{"compound": "iridium germanide Ir4Ge5", "space_group": "P-4c2, no. 116", "method": "r2SCAN+rVV10", "magnetic moment [μB/atom]": 0.00}